Compound & System & Functional & Remark & QCC C_Q for Zn-67 [MHz] & Electric field gradient asymmetry parameter \\
\hline
a-InGaZnO$_4$ (cooling rate 3 K/ps) & Zn atom (neighbours O at 1.93, 1.95 and 2.10 Å; H at 1.60 Å; nearest metal Ga at 2.78 Å; 1.6 Å from the defect) at interstitial H (charge -1; as H on metal; nearest metals Zn at 1.6 Å, Ga at 2.0 Å, Zn at 2.2 Å, Zn at 2.8 Å and Ga at 2.9 Å) & HSE06 on r2SCAN geometries & such values missed their lab check; a learned potential made the glass; usually not the lowest form at this charge & 35.0 & 0.40 \\